Calculated properties

* gas-phase protolysis CoCp2 + HCOOH → Co(HCOO)Cp + CpH: ωB97M-V//ωB97X-D3(BJ) (remark: this method missed its lab check on transition metals' reaction enthalpies) enthalpy change of the reaction at 298 K 8.5 kJ/mol, reaction Gibbs free energy (T = 100 °C, p = 1 bar) -6.8 kJ/mol, reaction Gibbs free energy (T = 200 °C, p = 1 bar) -10.8 kJ/mol, reaction Gibbs free energy (T = 300 °C, p = 1 bar) -14.7 kJ/mol, reaction Gibbs free energy (T = 400 °C, p = 1 bar) -18.5 kJ/mol